AlVO₃ (#148)
functional: r2SCAN+U
remark: the magnetic order is undecided
net magnetic moment: 0.00 μB per atom

HfTiSbSe6 (C2/m)
functional: r2SCAN+rVV10
calculated band gap: 0.16 eV

Ca₂SnS₄ (#227)
functional: r2SCAN+rVV10
shear modulus: 26 GPa
Young's modulus: 67 GPa

Ba6MgF14 (R-3)
functional: HSE06
calculated least direct gap: 8.44 eV